rev-vdW-DF2 gives CdTi4SnC2 in P-6m2, #187 a density of states N(E) averaged over approximately E_F ± 0.2 eV of 0.424 states/eV per atom.
DFT (LDA) predicts that CoGeN2 in P63/mmc, #194 has a density of states N(E) averaged over approximately E_F ± 0.2 eV of 0.803 states/eV per atom.
PBEsol+SOC predicts that Sc3As2 in R-3m, #166 has a density of states N(E) averaged over approximately E_F ± 0.2 eV of 0.861 states/eV per atom.
DFT (LDA) gives WRu2Ni in I4/mmm, #139 (on the lattice of WCo2Ni) a density of states N(E) averaged over approximately E_F ± 0.2 eV of 0.810 states/eV per atom, a Fermi-surface average of v_F of 5.011 10⁵ m/s and a maximum site-projected spin moment of 0.000 μB.
optPBE-vdW gives TiNiGa in I4mm, #107 a density of states N(E) averaged over approximately E_F ± 0.2 eV of 0.954 states/eV per atom, a Fermi-surface average of v_F of 2.594 10⁵ m/s, a free-carrier plasma energy averaged over all directions of 3.756 eV, an intraband plasma energy for polarisation parallel to the basal plane of 3.448 eV, a c-axis unscreened plasma energy of 4.305 eV and a (ρλ)_avg over directions of 11.76 10⁻¹⁶ Ω m².
r2SCAN+rVV10 gives Ir2PtNi in I-4m2, #119 a density of states N(E) averaged over approximately E_F ± 0.2 eV of 1.105 states/eV per atom and a Fermi-surface average of v_F of 3.563 10⁵ m/s.
BEEF-vdW gives Sr3InO in Pm-3m (+1% biaxial strain in the (001) plane) a density of states N(E) averaged over approximately E_F ± 0.2 eV of 0.891 states/eV per atom, an energy relative to the unstrained structure of 0.357 meV atom⁻¹ and a mean in-plane stress σ_∥ (positive = tensile) of 0.276 GPa.
PBEsol+SOC gives MnFe2Sn in Fm-3m, #225 (remark: not the ground state) a density of states N(E) averaged over approximately E_F ± 0.2 eV of 1.159 states/eV per atom, a maximum site-projected spin moment of 2.747 μB and a maximum absolute local orbital moment of 0.027 μB.
r2SCAN+rVV10 gives NbRh2Al in P4/mmm, #123 (on the lattice of MoRh2Al) a density of states N(E) averaged over approximately E_F ± 0.2 eV of 0.486 states/eV per atom, a Fermi-surface average of v_F of 6.298 10⁵ m/s, a free-carrier plasma energy averaged over all directions of 6.680 eV, an intraband plasma energy for polarisation parallel to the basal plane of 6.594 eV, a c-axis unscreened plasma energy of 6.850 eV and a (ρλ)_avg over directions of 8.111 10⁻¹⁶ Ω m².
DFT (LDA) gives RhNi2Zn3 in P4/mmm a density of states N(E) averaged over approximately E_F ± 0.2 eV of 0.358 states/eV per atom.
HSEsol predicts that CsCl-type NiMn (+0.8% uniaxial strain along [110]) has a density of states N(E) averaged over approximately E_F ± 0.2 eV of 0.130 states/eV per atom, a spin polarisation in the vicinity of the Fermi level of 100 %, a maximum site-projected spin moment of 4.033 μB, an energy relative to the unstrained structure of 0.456 meV atom⁻¹ and a uniaxial normal stress (compression negative) of 1.720 GPa.
DFT-HSE06 predicts that BaZnGeSi2 in I-4m2, #119 has a density of states N(E) averaged over approximately E_F ± 0.2 eV of 0.274 states/eV per atom.
DFT-PBEsol predicts that TaCo2B4 in Immm, #71 has a density of states N(E) averaged over approximately E_F ± 0.2 eV of 0.273 states/eV per atom, a VRH shear modulus G of 207.7 GPa, a modulus of elasticity (Hill average) of 511.3 GPa, a Poisson's ratio ν_H in the Hill approximation of 0.231, a polycrystalline longitudinal sound velocity of 7.782 km s⁻¹ and a transverse elastic wave velocity in the polycrystal of 4.604 km s⁻¹.
PBEsol+SOC gives AuCd-type NbPt (+1.8% shear strain between [010] and [001]) a density of states N(E) averaged over approximately E_F ± 0.2 eV of 0.867 states/eV per atom and a Fermi-surface average of v_F of 3.860 10⁵ m/s.
DFT-PBEsol predicts that In4AsP3 in Pm-3m (-2% uniaxial strain along [110]) has a density of states N(E) averaged over approximately E_F ± 0.2 eV of 0.552 states/eV per atom, an energy relative to the unstrained structure of 2.062 meV atom⁻¹ and a uniaxial normal stress (compression negative) of -1.631 GPa.
WC predicts that Ta5V in Cmmm, #65 (+2.25% biaxial strain in the (010) plane, other dimensions held) has a density of states N(E) averaged over approximately E_F ± 0.2 eV of 1.538 states/eV per atom.
LAK gives Ag3BiTe4 in C2/m, #12 a density of states N(E) averaged over approximately E_F ± 0.2 eV of 0.363 states/eV per atom.
DFT-r2SCAN predicts that NbMoCN in R3m, #160 (at 10 GPa) has a density of states N(E) averaged over approximately E_F ± 0.2 eV of 0.361 states/eV per atom and a Fermi-surface average of v_F of 5.551 10⁵ m/s.
OFR2 gives ε-Ti2N in P42/mnm, #136 a density of states N(E) averaged over approximately E_F ± 0.2 eV of 0.477 states/eV per atom.
DFT-PBEsol gives MgAu3 in I4/mmm (on the lattice of TiAu3) a density of states N(E) averaged over approximately E_F ± 0.2 eV of 0.282 states/eV per atom, a Fermi-surface average of v_F of 12.35 10⁵ m/s, a free-carrier plasma energy averaged over all directions of 8.254 eV, an intraband plasma energy for polarisation parallel to the basal plane of 8.162 eV, a c-axis unscreened plasma energy of 8.436 eV and a (ρλ)_avg over directions of 9.123 10⁻¹⁶ Ω m².
DFT-r2SCAN gives MnPt5 in Cmmm, #65 a density of states N(E) averaged over approximately E_F ± 0.2 eV of 0.799 states/eV per atom, a spin polarisation in the vicinity of the Fermi level of 19.99 % and a maximum site-projected spin moment of 4.163 μB.
MS1 gives InAl3P4 in I4/mmm (on the lattice of InAl3As4) a density of states N(E) averaged over approximately E_F ± 0.2 eV of 0.472 states/eV per atom.
r2SCAN+rVV10 gives Co7Cu in Fm-3m (remark: doubtful) a density of states N(E) averaged over approximately E_F ± 0.2 eV of 0.880 states/eV per atom.
DFT-PBEsol predicts that Pt5Au in P4/mmm, #123 (at 10 GPa) has a density of states N(E) averaged over approximately E_F ± 0.2 eV of 1.424 states/eV per atom.